First-principles data

rMS-RPBEl run on (11-20) NaCrSe2 surface (R3m), 5.6-Å-thick slab finished: magnetic moment = 0.75 μ_B/atom
GGA-PBEsol run on MgCdHg3S5 (R3m), (11-20) surface, 8.3 Å film finished: computed direct gap E_g,dir = 1.227 eV
r2SCAN-L run on InBi4Te7 (P-3m1) finished: average DOS within approximately ±0.4 eV of the Fermi level = 0.214 states/eV per atom
HSE run on Eu2Hf2O7 (Fd-3m), neutral O vacancy (next to 2 Hf), 44-atom cell finished: net spin magnetization integrated over the cell = 50 μB, highest spin magnetic moment among all atomic sites = 6.233 μB
GGA-PBEsol run on RhPd2 (I4/mmm), Hf atom occupying a Rh lattice site (HfRh), 1 of 9 replaced finished: average DOS within approximately ±0.4 eV of the Fermi level = 1.512 states/eV per atom, net spin magnetization integrated over the cell = 0.000 μB, highest spin magnetic moment among all atomic sites = 0.000 μB
r2SCAN+D3(BJ) run on In4Ga2PAs5 (Pm), neutral In antisite on the Ga site (InGa) (site 1 of 2), pure-element reservoirs, 24-atom supercell finished: formation energy E_f = 0.15 eV
HSE06+D3(BJ) run on ZrVSnSe6 (Cm) finished: magnetic moment = 0.13 μ_B/atom
HSE run on LaZn2GaGe (Imm2), (010) surface, 8.6 Å film (remark: doubtful) finished: average DOS within approximately ±0.2 eV of the Fermi level = 0.396 states/eV per atom
N12 run on Mg2NbIr (F-43m) finished: electron band mass = 0.23 mₑ
mBJ run on CsNO2 (P3121), Ge atom occupying a N lattice site (GeN), 16.7% Ge-doped finished: computed largest energy gap near the Fermi level = 2.752 eV, computed HOMO-LUMO gap = 2.752 eV
rMS-RPBEl run on Fe2PtAu (P4/mmm) finished: magnetic moment = 1.62 μ_B/atom
rVV10 run on ZrPd9Sb2 (P4/mmm), neutral Zr-on-Sb antisite, 24-atom cell finished: average DOS within approximately ±0.4 eV of the Fermi level = 0.394 states/eV per atom
LDA run on ordered In0.5Ga0.5P0.5As0.5 (P2), neutral In antisite on the As site (InAs) (site 2 of 2), supercell of 24 atoms finished: computed HOMO-LUMO gap = 0.000 eV
GGA-PBEsol run on (101) NbAu4 surface (I4/m), 10.5-Å-thick slab finished: surface energy σ = 1.55 J m-2
r²SCAN run on Ti5GeSi2 (Fmmm), Sn atom occupying a Si lattice site (SnSi), 1 of 8 replaced finished: cell length a = 9.366 angstrom, b-axis length = 9.385 angstrom, unit-cell parameter c = 11.52 angstrom, ⟨d_NN⟩ (dopant site, 9-fold coordination) = 2.704 angstrom, volume change per atom = 2.060 %
SOGGA11 run on CaZn (Cmcm), neutral H interstitial defect (H_i), supercell of 24 atoms finished: average DOS within approximately ±0.4 eV of the Fermi level = 0.730 states/eV per atom
HSE run on Cu2CrSe4, Al atom occupying a Cu lattice site (AlCu) in a sheet, 1 of 8 replaced (remark: doubtful) finished: computed largest energy gap near the Fermi level = 0.501 eV, computed HOMO-LUMO gap = 0.478 eV
r2SCAN+SOC run on LaPd2Ga (P63/mmc) (remark: doubtful: it includes the strain energy of another functional's geometry) finished: formation energy per atom = -0.87 eV atom⁻¹
GGA-PBEsol run on TiNbPdZn (P4mm) finished: average DOS within approximately ±0.4 eV of the Fermi level = 0.797 states/eV per atom
HSE run on IrGe2 (Fm-3m), Sb atom occupying a Ge lattice site (SbGe), 1 of 16 replaced finished: substitution energy = 0.06 eV
HSE run on KNaRu2O6 (C2/c), (001) surface, 3.4 Å film (remark: not the ground state; doubtful: a missing or small moment may come from starting with too little spin, or none) finished: valence band maximum below the vacuum level = 4.76 eV
MACE-MPA-0 (machine-learned potential) run on MnRu3In4Sn4 (P4) finished: compression modulus = 76 GPa
HSE run on Ca2HfIr3 (P63/mmc) finished: computed electronic band gap = 0.00 eV
HISS run on (110) Cu2HgSiSe2Te2 surface (Fmm2), 8.9-Å-thick slab finished: computed electronic band gap = 0.00 eV
r²SCAN run on MgCu2SiS4 (I-42m), (100) surface, 5.4 Å film finished: computed direct gap E_g,dir = 1.544 eV; vs lab value: bulk MgCu2SiS4 (orthorhombic, Pmn21): band gap 3.2 eV
r²SCAN run on Zr4In2N (I41/amd), Hf atom occupying a Zr lattice site (HfZr) (14-fold site), 1 of 16 replaced finished: cell length a = 4.404 angstrom, unit-cell parameter c = 28.15 angstrom, ⟨d_NN⟩ (dopant site, 2-fold coordination) = 2.168 angstrom, volume change per atom = -0.245 %
HSE run on (100) ZrPd2Cu surface (Pmmn), 6.8-Å-thick slab finished: E_vac − E_F = 4.11 eV
GGA-PBEsol run on NpOSe (P4/nmm) finished: highest spin magnetic moment among all atomic sites = 3.183 μB
r²SCAN run on ordered Cs1.5Rb0.5PdSe2 (Cm) finished: atomic volume = 32.0 Å³/atom
GGA-PBEsol run on Ga3PAs2 (Cc) finished: atomic volume = 21.8 Å³/atom
GGA-PBEsol run on CaPtGa2, (010) surface slab, thickness ~10 Å, Ba replacing the outermost Ca atoms finished: E_vac − E_F = 1.83 eV
r²SCAN run on Ga6Al2N7P (P3m1) finished: average DOS within approximately ±0.4 eV of the Fermi level = 0.047 states/eV per atom